Computed values

Be on top of BAs(001) | r2SCAN with HSE06 band edges (remark: this method failed a lab check: a barrier's change between two contacts on one III–V crystal; this method failed a lab check: a barrier's change between two nitrides or other such compounds on Si or Ge) | Schottky barrier height for electrons 1.09 eV | Schottky barrier height for holes 0.67 eV
I4/mmm Y2BiO2(001) on Cmc21 Cs2Se3(010) | r2SCAN+rVV10 with HSE06 band edges (remark: this method failed a lab check: a barrier's change between two metals on one substrate) | Schottky barrier height for electrons 0.87 eV | Schottky barrier height for holes 0.77 eV
CaCO₃(101̄4) (calcite structure)–Pt(111) interface | r2SCAN+rVV10 with HSE06 band edges | Schottky barrier height for electrons 4.42 eV
tetragonal MnPt(110) on monoclinic SrNb₂O₆(010) | r2SCAN+rVV10 with HSE06 band edges (remark: this method failed a lab check: a barrier's change between two metals on one substrate) | Schottky barrier height for electrons 0.65 eV | Schottky barrier height for holes 3.86 eV
P-3m1 Ta2C(0001) on P21/c La2Si2O7(011) | r2SCAN+rVV10 with HSE06 band edges (remark: this method failed a lab check: a barrier's change between two metals on one substrate) | Schottky barrier height for electrons 2.14 eV | Schottky barrier height for holes 4.81 eV
hexagonal Pd₂Si(112̄1) on cubic AlSb(110) | r2SCAN+rVV10 with HSE06 band edges (remark: this method failed a lab check: a barrier's change between two metals on one substrate) | Schottky barrier height for electrons 0.99 eV | Schottky barrier height for holes 0.57 eV
Cr3Ga on AlN(000-1) | r2SCAN with HSE06 band edges (remark: this method failed its lab check) | Schottky barrier height for electrons 2.79 eV | Schottky barrier height for holes 2.81 eV
NaF(110) (rock salt structure)–Ir(111) interface | r2SCAN+rVV10 with HSE06 band edges | Schottky barrier height for electrons 4.32 eV
KCl(001) (rock salt structure)–Cr(110) interface | r2SCAN+rVV10 with HSE06 band edges | Schottky barrier height for electrons 1.53 eV
ZnTiO₃(0001) (ilmenite structure)–Au(111) interface | r2SCAN+rVV10 with HSE06 band edges | Schottky barrier height for electrons 2.95 eV
monolayer PtTe2 on Zn(10-10) | r2SCAN+rVV10 with HSE06 band edges (remark: this method failed a lab check: a barrier's change between two contacts, against spectra) | Schottky barrier height for electrons 0.692 eV | Schottky barrier height for holes -0.041 eV
Re on top of BAs(001) | r2SCAN with HSE06 band edges (remark: this method failed a lab check: a barrier's change between two contacts on one III–V crystal; this method failed a lab check: a barrier's change between two nitrides or other such compounds on Si or Ge) | Schottky barrier height for electrons 1.20 eV | Schottky barrier height for holes 0.56 eV
V₂C on top of AlSb(001) | r2SCAN with HSE06 band edges (remark: this method failed its lab check) | Schottky barrier height for electrons 0.99 eV | Schottky barrier height for holes 0.58 eV
cubic TiW(110) [bcc (110)] on tetragonal CuAlS₂(110) | r2SCAN+rVV10 with HSE06 band edges (remark: this method failed a lab check: a barrier's change between two metals on one substrate) | Schottky barrier height for electrons 1.19 eV | Schottky barrier height for holes 1.94 eV
SrVO₃ on top of AlN(0001) | r2SCAN with HSE06 band edges (remark: this method failed its lab check) | Schottky barrier height for electrons 2.81 eV | Schottky barrier height for holes 2.80 eV
cubic Ta(110) on TiO₂(101) [I4₁/amd] | r2SCAN+rVV10 with HSE06 band edges (remark: this method failed a lab check: a barrier's change between two metals on one substrate) | Schottky barrier height for electrons 0.14 eV | Schottky barrier height for holes 3.45 eV
YTaO₄(010) (M′-fergusonite structure)–Ni(001) interface | r2SCAN+rVV10 with HSE06 band edges | Schottky barrier height for electrons 1.22 eV
V3B2 on 4H-SiC(000-1) | r2SCAN with HSE06 band edges (remark: this method failed its lab check) | Schottky barrier height for electrons 1.58 eV | Schottky barrier height for holes 1.56 eV
orthorhombic Cu₂GeTe₃(010) on tetragonal ZrSiO₄(100) | r2SCAN+rVV10 with HSE06 band edges (remark: this method failed a lab check: a barrier's change between two metals on one substrate) | Schottky barrier height for electrons 2.57 eV | Schottky barrier height for holes 3.92 eV
monolayer WSSe (S side down) on W(111) | r2SCAN+rVV10 with HSE06 band edges (remark: the sheet didn't stay whole; this method failed a lab check: a barrier's change between two contacts, against spectra) | Schottky barrier height for electrons 0.798 eV | Schottky barrier height for holes 1.132 eV
VNi2 on diamond(111) | r2SCAN with HSE06 band edges (remark: this method failed its lab check) | Schottky barrier height for electrons 3.96 eV | Schottky barrier height for holes 1.33 eV
La₅Si₃ on top of Si(001), with Al segregated at the interface | r2SCAN with HSE06 band edges (remark: this method failed its lab check) | Schottky barrier height for electrons 0.37 eV | Schottky barrier height for holes 0.75 eV
NaCl(110) (rock salt structure)–Ni(111) interface | r2SCAN+rVV10 with HSE06 band edges | Schottky barrier height for electrons 2.53 eV
cubic Mo(110) on orthorhombic InPO₄(011) | r2SCAN+rVV10 with HSE06 band edges (remark: this method failed a lab check: a barrier's change between two metals on one substrate) | Schottky barrier height for electrons 1.32 eV | Schottky barrier height for holes 3.21 eV